First-principles data

* H adlayer on the Si-terminated t-MoSi2(112) surface, slab area 1.24 × 10⁻¹⁴ cm² per cell: RPBE//rev-vdW-DF2 (remark: not checked against measurements; the surface itself rearranges; at best metastable in rev-vdW-DF2; may be far too high, as forms that rebuild the surface were set aside) mean formation energy per adsorbate (23.4 per nm², against H2(g)) 0.13 eV